Computed values

## Ca₂MgAs₂ (space group Cmc2₁), La_{Ca} defect, 4a site at (0, 0.2, 0.34)
DD-RSH-CAM results
(+/0) level relative to the valence band maximum: 2.07 eV
(+/0) level's depth below the conduction band minimum: 0.02 eV